DFT results

DFT (PBEsol) run on TaCoIr (Pmmm), 1 + 1 superlattice finished: atomic volume = 13.8 Å^3/atom